compound, case, method, remark, formation energy at the VBM for charge state +2 [eV], formation energy at the VBM for charge state +1 [eV], energy of defect formation with the Fermi level at the gap centre [eV]
GaSb, "titanium interstitial (Ti_i), under the most favourable growth conditions for the dopant, Δμ_Ti = -1.04 eV relative to the elemental phase", r2SCAN+rVV10 with HSE06 band edges, an unsure finite-size correction; a lower state may be missing; not checked against measurements, 1.56, 1.67, 2.11